Computed values

## Ba4Cu8Te3Se5 in Pm
r²SCAN results
remark: doubtful: it includes the strain energy of another functional's geometry
enthalpy of mixing ΔH_mix from the Pnma end members BaCu₂Te₂ and BaCu₂Se₂: 19.77 meV atom⁻¹